DFT results

In2Ga2BNP4 (space group Cm) was studied in DFT-PBEsol, where its energy of mixing from Ga4BNP4 and In4BNP4 in the Cm structure equals 32.81 meV/atom. Within DFT-r2SCAN, InGa3BNP4 (space group Cm) (remark: doubtful: it includes the strain energy of another functional's geometry) is found to have an energy of mixing from Ga4BNP4 and In4BNP4 in the Cm structure of 16.15 meV/atom.